Calculated properties

With MACE-MPA-0 (machine-learned potential), we obtain for ZrSiO4 (Cmmm) a formation energy of -2.97 eV/atom. Measurements on ZrSiO4 (phase not stated) find a formation enthalpy of -2024 kJ/mol (single crystal, 298.15 K, derived from oxide decomposition equilibrium).
Calculations on monoclinic IrNi₃Si₄ (Pm) (under biaxial strain of +1.5% in the (010) plane) with GGA-PBEsol yield a density of states within about 0.2 eV of the Fermi level of 0.270 states/eV per atom, an energy relative to the unstrained cell of 1.967 meV/atom and a mean in-plane stress, positive in tension of 1.743 GPa.